{"formula": "NbWS4", "sg": "Cm", "case": "+2.4% uniaxial strain along [001]", "xc": "PBE+D3(BJ)", "calculated energy gap [eV]": 0.00}
{"formula": "tetragonal HgClI", "sg": "P4̄m2", "case": "+1.5% shear, axes [100] and [001]", "xc": "PBEsol+D3", "remark": "doubtful", "m_h* (harmonic average over directions) [m_0]": 0.553}